When a molybdenum dopant on a tantalum site in orthorhombic SbTaO4 in Pnna (site fraction 1/8) is calculated with r2SCAN, the substitution energy is 3.89 eV.
We ran SevenNet-0 (machine-learned potential) on a phosphorus dopant on an oxygen site in rhombohedral Y3O in R-3c (site fraction 1/8) and found that its substitution energy is 3.41 eV.
We ran HSE06 on a zinc dopant on a magnesium site in rhombohedral MgSc2SnO6 in R3 (site fraction 1/4) and found that its substitution energy is 2.78 eV.
When an aluminum dopant on a silicon site in hexagonal SrCu3Si2 in P63/mmc (site fraction 1/12) is calculated with PBEsol, the substitution energy is 0.14 eV.
When Al substituting for Ge (next to 1 Si and 3 Sn) in Sn7Ge2Si5 in R3m (1 in 6) is calculated with r2SCAN, the substitution energy is 0.33 eV.
We ran HSE06 on a lead dopant on a bismuth site in rhombohedral LaBiAl2O6 in R3 (site fraction 1/4) (remark: doubtful: it includes the strain energy of another functional's geometry) and found that its substitution energy is 1.46 eV.
When a germanium dopant on a scandium site (site 1 of 2) in rhombohedral Y3ScO6 in R-3 (site fraction 1/4) is calculated with HSE06, the substitution energy is 7.47 eV.
When a palladium dopant on a copper site in tetragonal Hf3Co2Cu in P4/mmm (site fraction 1/4) is calculated with r2SCAN (remark: doubtful: the cells may be in different spin or electronic states, so their differences needn't come from the stated change), the substitution energy is -3.44 eV.